Simulation summary

Task: estimate the r2SCAN+rVV10 result for MoNSeO7 (P21, No. 4).
Answer: energy of formation -1.08 eV/atom

Q: What does r2SCAN+rVV10 give for InTaF8 (P21/c, No. 14)?
A: The energy of formation is -3.21 eV/atom.

Q: What does r2SCAN give for tetraiodosilane (Pa-3, No. 205)?
A: The energy of formation is -0.43 eV/atom.
In experiments on SiI4 (Pa-3), the formation enthalpy is -47.6 kcal/mol, or -0.413 eV/atom (298 K).

Task: estimate the PBEsol result for TiTa2FeCoGeC3 (P4mm, No. 99).
Answer: energy of formation -0.59 eV/atom

Q: What does r2SCAN+rVV10 give for C4Sb (C2/m, No. 12)?
A: The energy of formation is 0.37 eV/atom.

Task: estimate the r2SCAN+rVV10 result for AlTiNS2 (P-6m2, No. 187).
Answer: energy of formation -1.24 eV/atom

Q: What does r2SCAN+rVV10 give for B5AsN4 (P1, No. 1)?
A: The energy of formation is -0.90 eV/atom.

Task: estimate the r2SCAN result for Mn3Ge (Pm-3n, No. 223).
Answer: energy of formation -0.08 eV/atom